First-principles data

Hf3NbRe3Os in P4mm by r²SCAN+rVV10 -> mean atomic volume 17 Å^3/atom
Y2ZrN3 in P-3m1 by r2SCAN meta-GGA -> ρ 6.33 g/cm³, decomposition energy (negative if stable) 6 meV/atom, E_coh 6.68 eV per atom, electronic density of states at the Fermi level N(E_F) 0.18 per eV per atom
Sc2NiCu (1 1 1) surface in Fm-3m, no spin by r²SCAN+rVV10 -> surface energy γ 1.8 J/m^2
Ca4Ti2Ta3N9 in P-3m1 by r2SCAN meta-GGA -> K_0 216 GPa
zinc-blende ZnTe, carriers: holes by full matrix elements in PBEsol, on HSE06's bands -> mobility of holes computed using the full matrix elements 170 cm2/V·s
chernovite (YAsO4), temperature: 300 by r2SCAN meta-GGA -> largest principal value of the r2SCAN BTE lattice thermal conductivity tensor at room temperature 17.68 W/(m K), Tr(κ_L)/3 of the isotopically pure material at room temperature (BTE, r2SCAN functional) 13.30 W/(m K), r2SCAN BTE 4ph share of heat-carrying phonon scattering at room temperature 6.1 %, phonon MFP at 50% of cumulative κ_L at room temperature from the Boltzmann transport equation with r2SCAN 35.5 nm, κ_L along a at room temperature (BTE, r2SCAN) 11.09 W/(m K), lattice contribution to the thermal conductivity along b at room temperature (Boltzmann transport, r2SCAN meta-GGA) 11.09 W/(m K)
Fe8Co3Ga (1 1 3) surface in P4/mmm by r2SCAN meta-GGA -> surface energy γ 2.4 J/m^2
CaCo2GeO6 (01-15) surface in R-3, no spin by r²SCAN+rVV10 -> surface energy γ 1.8 J/m^2
ScZr2Nb12 in I4/mmm by r2SCAN meta-GGA (remark: the magnetic order is undecided) -> max. atomic moment 0.51 μ_B, magnetic polarization J 0.06 T, abs((N_↑ − N_↓)/(N_↑ + N_↓)) at E_F 5 %, lowest energy among non-FM spin configurations, referenced to FM 0.0 meV per magnetic atom
Er3Ru4Al12 in P6_3/mmc, gap: HSE06, wavelength: 365, period: 100, width: 30, height: 150 by r²SCAN, with independent particles -> film n at 365 nm 2.57, k_film(365 nm) 2.47
Ni4Be3Si2 in R-3m by DFT (PBEsol) -> net spin moment 0.0 μB/atom
HfTaTe in P4/nmm, no spin by r²SCAN+rVV10 -> ρ 11.78 g/cm³, E_coh 6.36 eV per atom, electronic density of states at the Fermi level N(E_F) 0.569 per eV per atom